GGA-PBEsol run on RuTlCs2F6 (space group Fm-3m) finished: V/N = 20 Å3/atom
SevenNet-0 (machine-learned potential) run on Tl2GaHf (space group Fmmm) finished: V/N = 22 Å3/atom
r²SCAN run on Ni2ZrMg (space group P4/mmm) finished: V/N = 15 Å3/atom
r²SCAN run on GaRhV2 (space group I4/mmm) finished: V/N = 13 Å3/atom
PET-OMAD-S (machine-learned potential) run on La3P2 (space group R-3m) finished: V/N = 30 Å3/atom
GGA-PBEsol run on GaLaN2 (space group P3_121) finished: V/N = 15 Å3/atom
HSE run on IrMnZrGe (space group F-43m) finished: V/N = 15 Å3/atom
r²SCAN run on Cu2GaBS4 (space group Ama2) finished: V/N = 16 Å3/atom
r²SCAN run on SnNiPt5Pd (space group Pmmm) finished: V/N = 15 Å3/atom
MACE-MPA-0 (machine-learned potential) run on MgY2Au (space group P4/mmm) finished: V/N = 25 Å3/atom
r²SCAN run on In2CuAgTe4 (space group I-42m) finished: V/N = 32 Å3/atom
SevenNet-0+D3(BJ) (machine-learned potential) run on MnPbBr4 (space group P2/m) finished: V/N = 31 Å3/atom
GGA-PBEsol run on AuCu3AgDy (space group Cm) finished: V/N = 16 Å3/atom
PET-OMat-S (machine-learned potential) run on Cu2Ir8SrBa3Sb6 (space group Fmm2) finished: V/N = 22 Å3/atom
r²SCAN run on Tl2InTiCl6 (space group R-3) finished: V/N = 29 Å3/atom
PET-OMat-S (machine-learned potential) run on CaNi2Ga2 (space group P4/nmm) finished: V/N = 17 Å3/atom